Computed values

* Mo (110)/BeO (10−10): r²SCAN+rVV10 equilibrium interface separation d_eq 2.29 angstrom